r2SCAN+rVV10 predicts that the 180° domain wall on (10-10) in wurtzite ZnO (the zigzag inversion boundary IDB*, at +1% biaxial strain across the polar axis) (remark: not checked against measurements) has a domain wall energy density of 171.2 mJ/m², a domain-wall migration barrier per unit area of 203.5 mJ/m², a depinning field for rigid motion of the whole domain wall at 0 K of 15 MV/cm and a polarization change across the domain wall of 161.4 μC/cm2. r2SCAN+rVV10 predicts that the 180° domain wall on (100) in polar orthorhombic (Pca21) ZrO2 (with the tetragonal pattern kept and the polar layers shifted by half a cell, strained across the polar axis by 0% along a and -3% along b) (remark: not checked against measurements) has a domain wall energy density of 499.4 mJ/m², a coherent domain-wall motion barrier per step, with O kept in its cation tetrahedron of 3.7 mJ/m², a ΔP across the domain wall with O confined to its cation tetrahedron of 120.8 μC/cm2 and a dilatation normal to the domain wall of 10 pm. HSE06 on r2SCAN+rVV10 geometries gives the 180° domain wall on (010) in polar orthorhombic (Pca21) HfO2 (with the tetragonal pattern reversed and the polar layers in register, which is locally Pbca, strained across the polar axis by 0% along a and +3% along b) (remark: not checked against measurements) a domain wall energy density of 5.9 mJ/m² and a barrier for the whole domain wall to move one step, with oxygen crossing the cation plane of 295.4 mJ/m². r2SCAN+rVV10 predicts that tetragonal BaTiO3 with a 180° domain wall parallel to (110) (at -2.5% biaxial strain across the polar axis) (remark: not checked against measurements) has a domain wall energy density of 32 mJ/m², a domain-wall migration barrier per unit area of 86.6 mJ/m², a depinning field for rigid motion of the whole domain wall at 0 K of 6.6 MV/cm, a polarization change across the domain wall of 99.3 μC/cm2, a dilatation normal to the domain wall of 1 pm and a largest Bloch-like polar displacement in the wall of 0.000 Å. LDA on r2SCAN+rVV10 geometries gives the 180° domain wall on (100) in polar orthorhombic (Pca21) Hf0.5Zr0.5O2 (with the tetragonal pattern kept and the polar layers in register, cations ordered in planes that alternate along c) (remark: not checked against measurements; the cell's two walls differ) a domain wall energy density of 243.1 mJ/m² and a barrier for the whole domain wall to move one step, with oxygen crossing the cation plane of 890.7 mJ/m². GGA-PBEsol predicts that a 180° ferroelectric domain wall lying in the (21-30) plane of wurtzite CdSe (an IDB* with a kink every 2½ cells, whose step moves those kinks) (remark: not checked against measurements) has a domain wall energy density of 106 mJ/m², a domain-wall migration barrier per unit area of 64.8 mJ/m² and a polarization change across the domain wall of 98.5 μC/cm2. r2SCAN on r2SCAN+rVV10 geometries gives a 180° ferroelectric domain wall lying in the (10-10) plane of wurtzite Ga0.750Y0.250N (the zigzag inversion boundary IDB*, one random arrangement of 216 sites) (remark: not checked against measurements) a domain wall energy density of 161 mJ/m² and a mean barrier for uniform one-step translation of the domain wall without kinks or nuclei of 378 mJ/m². HSE06 on r2SCAN+rVV10 geometries gives a 180° ferroelectric domain wall lying in the (10-10) plane of wurtzite CuBr (the zigzag inversion boundary IDB*) (remark: not checked against measurements; a lower form on the path isn't counted) a domain wall energy density of 183.1 mJ/m² and a domain-wall migration barrier per unit area of 86.2 mJ/m². HSE06 on r2SCAN+rVV10 geometries gives a 180° ferroelectric domain wall lying in the (11-20) plane of wurtzite Al0.958B0.042N (the armchair inversion boundary, one random arrangement of 240 sites) (remark: not checked against measurements) a domain wall energy density of 299 mJ/m² and a mean barrier for uniform one-step translation of the domain wall without kinks or nuclei of 280 mJ/m². r2SCAN+rVV10 gives LiTaO3 (space group R3c), 180° domain boundary on (10-10) (the X wall, at +1% biaxial strain across the polar axis) (remark: not checked against measurements; the cell's two walls differ) a domain wall energy density of 86.4 mJ/m², a domain-wall migration barrier per unit area of 11.5 mJ/m² and a depinning field for rigid motion of the whole domain wall at 0 K of 2.0 MV/cm. GGA-PBEsol gives a 180° ferroelectric domain wall lying in the (21-30) plane of wurtzite AlN (an IDB* with a kink every 2½ cells, whose step moves those kinks, at -4% biaxial strain across the polar axis) (remark: not checked against measurements) a domain wall energy density of 346.9 mJ/m², a domain-wall migration barrier per unit area of 284.4 mJ/m² and a polarization change across the domain wall of 308.6 μC/cm2. HSE06 on r2SCAN+rVV10 geometries gives a 180° ferroelectric domain wall lying in the (11-20) plane of wurtzite Al0.833Y0.167N (the armchair inversion boundary, one random arrangement of 240 sites) (remark: not checked against measurements) a domain wall energy density of 233 mJ/m² and a mean barrier for uniform one-step translation of the domain wall without kinks or nuclei of 241 mJ/m². HSE06 on r2SCAN+rVV10 geometries predicts that a 180° ferroelectric domain wall lying in the (21-30) plane of wurtzite Al0.833Ga0.167N (an IDB* with a kink every 2½ cells, whose step moves those kinks, one random arrangement of 216 sites) (remark: not checked against measurements) has a domain wall energy density of 302 mJ/m². GGA-PBEsol gives the 180° domain wall on (110) in polar orthorhombic (Pca21) Hf0.75Zr0.25O2 (a twin that exchanges a and b, by the operation (b,a,-c), cations ordered with one Zr in each 12-atom cell) (remark: not checked against measurements) a domain wall energy density of 505.7 mJ/m², a coherent domain-wall motion barrier per step, with O kept in its cation tetrahedron of 85.0 mJ/m² and a ΔP across the domain wall with O confined to its cation tetrahedron of 108.8 μC/cm2. r2SCAN+rVV10 predicts that a 180° ferroelectric domain wall lying in the (21-30) plane of wurtzite SiC (an IDB* with a kink every 2½ cells, whose step moves those kinks, at +4% biaxial strain across the polar axis) (remark: not checked against measurements) has a domain wall energy density of 438.3 mJ/m², a domain-wall migration barrier per unit area of 329.7 mJ/m², a depinning field for rigid motion of the whole domain wall at 0 K of 33 MV/cm and a polarization change across the domain wall of 353.5 μC/cm2. GGA-PBEsol gives LiNbO3 (space group R3c), 180° domain boundary on (10-10) (the X wall, at -1% biaxial strain across the polar axis) (remark: not checked against measurements) a domain wall energy density of 168.1 mJ/m², a domain-wall migration barrier per unit area of 22.4 mJ/m² and a polarization change across the domain wall of 164.2 μC/cm2.